At the r2SCAN level, Au2NbAl in P4/mmm shows a mean Bader basin volume (Au) of 22.5 Å³, a mean Bader basin volume (Nb) of 15.0 Å³ and a mean Bader basin volume (Al) of 6.8 Å³.
At the r2SCAN+rVV10 level, HgAsS2Br in P21/m shows a mean Bader basin volume (Hg) of 23.7 Å³, a mean Bader basin volume (As) of 20.6 Å³, a mean Bader basin volume (S) of 26.3 Å³ and a mean Bader basin volume (Br) of 34.2 Å³.
According to r2SCAN+rVV10, C16H20BrN in P21 has a mean Bader basin volume (C) of 9.1 Å³, a mean Bader basin volume (H) of 6.7 Å³, a mean Bader basin volume (N) of 15.9 Å³ and a mean Bader basin volume (Br) of 37.2 Å³.
At the r2SCAN+U+rVV10 level, trigonal FeCl3 in No. 149 shows a mean Bader basin volume (Fe) of 9.1 Å³ and a mean Bader basin volume (Cl) of 27.8 Å³.